Simulation summary

| Crystal | Case | Theory | Remark | Base-10 logarithm of the equilibrium fractional coverage of the intact adsorbate at 250 °C, without reactions |
|---|---|---|---|---|
| OH-terminated amorphous SiO2 (4.1 OH nm⁻²) | pentakis(dimethylamido)tantalum adsorbed on a full inhibitor layer of acetic acid (bound by AcOH + OH* → C2H3O2* + H2O; 3.4 per nm²), A = 1.45 nm², P = 10 Pa | transition-state theory on r2SCAN+rVV10 | not checked against measurements; one patch of a glass that a learned potential made; the slab has a lower form; with estimated vibrations | -11.9 |